{"formula": "fluorinated m-HfO2(-111) at a coverage of 18.3 F atoms nm⁻²", "case": "Hf atom (bonded to 4 I, and to 2 F of the surface) of intact adsorbed HfI4, surface coverage 0.76 nm⁻²", "xc": "HSE06 ΔSCF on r²SCAN+rVV10 geometries", "remark": "its lab check passed, but had no case like this; the surface is metastable, as it has a lower form; its calibration, in a metal, may not carry over; at best metastable, as a reacted form is lower; a bond of the surface opens; less sure for a transition metal in a compound", "Hf 4f7/2 BE (vs. E_vac of the adsorbate-free surface, one-point calibration to experiment) [eV]": 23.10}